(010) Hf2ZrIrAu2Al3 surface in Amm2, no. 38, 11.6 Å slab / HSE06 hybrid DFT (remark: doubtful: it includes the strain energy of another functional's geometry) / surface formation energy 1.98 J m-2
Ga5AlPAs5 in Cm, no. 8 / GGA-PBEsol / calculated largest spacing between adjacent energy levels near the Fermi level 0.779 eV / calculated energy of the lowest unoccupied state relative to the highest occupied state 0.779 eV
LaPd4Al3 in C2/m, no. 12 / GGA-PBEsol / atomic volume 17.3 Å^3/atom
SrMg2Pt in R3m, no. 160, substitutional Fe impurity at the Pt site (Fe_Pt), substitution level 1/8 / MACE-MPA-0 (machine-learned potential) / substitution energy 3.64 eV
Hf2ZrRhAu2Al3 in Amm2, no. 38, substitutional Sc impurity at the Zr site (Sc_Zr), substitution level 1/4 / PET-OMAD-S (machine-learned potential) / substitution energy -0.13 eV
(100) MgGa2Al2 surface in I4/mmm, no. 139, 10.3 Å slab / GGA-PBEsol (remark: doubtful) / electronic DOS in a window of about ±0.2 eV centered on the Fermi energy 0.366 states/eV per atom
Sc2HfPd3Ge3 in Amm2, (110) surface, 3.7 Å film / GGA-PBEsol / electronic DOS in a window of about ±0.2 eV centered on the Fermi energy 0.684 states/eV per atom
Zr3Ta2AlC2 in P3m1, no. 156 / GGA-PBEsol / electronic DOS in a window of about ±0.4 eV centered on the Fermi energy 0.633 states/eV per atom
(11-20) ordered LaNiAs0.5P0.5 surface in P-6m2, no. 187, 4.1 Å slab / GAM / ionization potential 3.22 eV
In3TeSeS in P3m1, no. 156, neutral missing Se atom (v_Se) (site 2 of 2), 36-atom host supercell / HSEsol / calculated largest spacing between adjacent energy levels near the Fermi level 0.762 eV / calculated energy of the lowest unoccupied state relative to the highest occupied state 0.762 eV
(110) BaSrSi surface in F-43m, no. 216, 13.6 Å slab / DFT-LDA (remark: doubtful) / work function 2.06 eV
Ba2HfSe4 in I4/mmm, (100) surface, 7.7 Å film / PET-OMAD-S (machine-learned potential) / surface formation energy 0.46 J m-2